Q: What does r²SCAN give for the (100) surface of LaSnO (P4/nmm) (4.0 Å film)?
A: The electron work function is 3.4 eV.

Q: What does rev-vdW-DF2 give for a neutral indium vacancy (next to 1 In and 3 Se) in Ga<sub>2</sub>In<sub>2</sub>SSe<sub>3</sub> (P3m1) (32 atoms per supercell) (remark: doubtful: the moment doesn't fit the electron count, so bands are partly filled on this k-mesh)?
A: The total spin moment per cell is 0.834 μB and the highest spin moment of any atom is 0.169 μB.

Q: What does r²SCAN give for the (100) Cu<sub>8</sub>Si surface (I4/mmm) (11.3 Å slab)?
A: The electron work function is 4.4 eV.

Q: What does GGA-PBEsol give for a selenium-for-sulfur substitution (3-fold site) in Cl<sub>2</sub>CoS<sub>2</sub> (C2/m) (site fraction 1/12)?
A: The computed largest energy gap near the Fermi level is 0.412 eV and the computed E<sub>gap</sub> (HOMO-LUMO) is 0.412 eV.

Q: What does r²SCAN give for a magnesium-for-iridium substitution in Ge<sub>4</sub>Ir (P3<sub>1</sub>21) (site fraction 1/6)?
A: The density of electronic states g(E) within roughly 0.4 eV on either side of the Fermi level is 0.272 states/eV per atom.

Q: What does rev-vdW-DF2 give for an arsenic-for-tin substitution in antiperovskite OSnSr<sub>3</sub> (site fraction 1/7) (remark: doubtful: it includes the strain energy of another functional's geometry)?
A: The ΔE<sub>sub</sub> is 0.0 eV.

Q: What does HSE give for a neutral hafnium vacancy (next to 2 Ga, 2 Hf and 10 Zn) in GaHf<sub>2</sub>Zn<sub>3</sub> (Pmm2) (pure-element reservoirs, 36-atom supercell) (remark: doubtful: it includes the strain energy of another functional's geometry)?
A: The defect formation energy is 2.6 eV.

Q: What does r²SCAN give for LaO<sub>7</sub>Si<sub>2</sub>Y (C2)?
A: The bulk elastic modulus is 131 GPa.

Task: estimate the r²SCAN result for Co substituting for Ni in Mg2NiO4 (Imma) (1 in 8).
Answer: ΔE<sub>sub</sub> -0.4 eV

Q: What does DFT-LDA give for a neutral N vacancy (site 2 of 2) in YSc2Ga3N6 (C2/m) (36-atom cell)?
A: The computed largest energy gap near the Fermi level is 0.570 eV and the computed E<sub>gap</sub> (HOMO-LUMO) is 0.000 eV.

Task: estimate the CAM-B3LYP result for stannite-type Cu<sub>2</sub>S<sub>4</sub>SnZn.
Answer: computed largest energy gap near the Fermi level 3.839 eV and computed E<sub>gap</sub> (HOMO-LUMO) 3.839 eV

Task: estimate the r²SCAN result for the (100) Co<sub>2</sub>P<sub>2</sub>Y surface (P4/nmm) (5.8 Å slab).
Answer: surface energy σ 1.6 J m⁻²

Task: estimate the HSE12 result for the (010) surface of Ag2HgGeSe3Te (Cm) (4.2 Å film).
Answer: VBM depth below vacuum 6.4 eV

Q: What does r2SCAN+rVV10 give for a bromine-for-oxygen substitution in rutile O<sub>2</sub>V (P4<sub>2</sub>/mnm) (site fraction 1/16) (remark: doubtful: the cells may differ in a second way, such as a distortion that only some of them made, so their differences needn't come from the stated change)?
A: The ΔE<sub>sub</sub> is 3.5 eV.

Task: estimate the GGA-PBEsol result for a neutral oxygen interstitial in Bi<sub>2</sub>NTi<sub>6</sub> (P-3m1) (pure-element reservoirs, 27-atom supercell).
Answer: defect formation energy -4.2 eV

Task: estimate the GGA-PBEsol result for Mg<sub>2</sub>Pd<sub>6</sub>Sc<sub>3</sub>Y (I4mm).
Answer: E<sub>form</sub> -0.8 eV/atom

Task: estimate the HISS result for the (110) surface of Mg2C (Fm-3m) (15.3 Å film).
Answer: computed minimum direct energy gap 1.628 eV

Q: What does HSE give for the (110) Ca<sub>2</sub>O<sub>8</sub>Ti<sub>3</sub> surface (C2/m) (5.2 Å slab)?
A: The average nearest-neighbour interatomic distance is 1.877 Å, the height difference between the highest and lowest nuclei in the film is 4.799 Å and the closest atom–atom distance is 1.698 Å.

Experimentally, Ga2O3 (R-3c) has a band gap of 5.1 eV (α, corundum).
Task: estimate the HSE result for α-Ga<sub>2</sub>O<sub>3</sub>.
Answer: computed largest energy gap near the Fermi level 4.624 eV and computed E<sub>gap</sub> (HOMO-LUMO) 4.624 eV

Task: estimate the DFT-LDA result for AsCs<sub>2</sub>PSr<sub>2</sub> (P4mm).
Answer: computed largest energy gap near the Fermi level 0.892 eV and computed E<sub>gap</sub> (HOMO-LUMO) 0.892 eV

Q: What does MACE-MPA-0 (machine-learned potential) give for a neutral nitrogen vacancy in NNbTi<sub>3</sub> (Pm-3m) (pure-element reservoirs, 35-atom supercell)?
A: The defect formation energy is 3.9 eV.

Q: What does DFT-LDA give for a film, in (100) orientation, of Pt<sub>8</sub>Ti (thickness ≈ 8 Å, Pd substituted for the outermost Pt)?
A: The electron work function is 5.1 eV.

Task: estimate the DFT-LDA result for the (010) CdHg<sub>4</sub>SeTe<sub>4</sub> surface (Imm2) (6.8 Å slab) (remark: doubtful: it includes the strain energy of another functional's geometry).
Answer: surface energy σ 0.3 J m⁻²

Task: estimate the PBEsol+SOC result for a phosphorus-for-oxygen substitution (site 2 of 3) in O<sub>3</sub>S (P2<sub>1</sub>/c) (site fraction 1/24).
Answer: total spin moment per cell 1.001 μB, highest spin moment of any atom 0.390 μB and magnitude of the largest atomic orbital magnetic moment 0.002 μB